Calculated properties

crystal, symmetry, case, measured, method, remark, result
ScCa2TaO6, No. 25, -, -, MACE-MPA-0 (machine-learned potential), without LO-TO splitting, top zone-centre optical mode 794 cm-1
Th2Sb2TeSe, No. 11, external pressure of 3 GPa, -, PBEsol, -, volume 26.4 Å^3/atom
HfZrN2, P4/mmm, -, -, PBEsol, -, B_0 281 GPa
Sn2Ge3Se3Te2, No. 160, -, -, PET-OMAD-S (machine-learned potential), -, B_0 40 GPa
NaLiCu2Se2, No. 99, +1.5% [001] uniaxial strain, -, MACE-MPA-0 (machine-learned potential), without LO-TO splitting, top zone-centre optical mode 216 cm-1
Ta2NbN3, No. 174, "ε_biax = +2% in the (10-10) plane, all other strains zero", -, PBEsol, -, strain energy E_s 19.79 meV/atom; mean biaxial stress (tension positive) 14.09 GPa
AuSn2, No. 225, -, -, PBE+D3, without LO-TO splitting, top zone-centre optical mode 103 cm-1
RuNi2Al6, P-3m1, -, -, WC, -, density of states within about 0.2 eV of the Fermi energy 0.495 states/eV per atom
CdGe4S5, No. 139, -, -, PET-OMat-S (machine-learned potential), -, ΔH_f -0.27 eV per atom
TaW2CuAl7, Cm, -, -, PBEsol, "doubtful: the average over energy may be far from the value at the Fermi level itself, and can even change the other way", density of states within about 0.4 eV of the Fermi energy 0.391 states/eV per atom
LaScAlN3, No. 156, -, -, PBEsol, -, ΔH_f -1.35 eV per atom
TaWS2Se2, P3m1, -, -, LDA, -, density of states within about 0.2 eV of the Fermi energy 0.440 states/eV per atom
ordered Nb0.25Ta0.75, No. 65, -, -, WC, without LO-TO splitting, top zone-centre optical mode 165 cm-1
rock salt TiC, No. 225, external pressure of 6 GPa, -, r2SCAN, without LO-TO splitting, top zone-centre optical mode 532 cm-1
BaHfP2, No. 166, external pressure of 1.5 GPa, -, LDA+U, -, density of states within about 0.2 eV of the Fermi energy 0.196 states/eV per atom; Fermi-surface average of v_F 5.782 10⁵ m/s
orthorhombic perovskite BaTiO3, -, -, "BaTiO3 (P4mm): smallest direct gap = 3.05 eV (298 K, optical absorption)", GW (G0W0@PBE), -, "calculated direct gap E_g,dir 3.927 eV"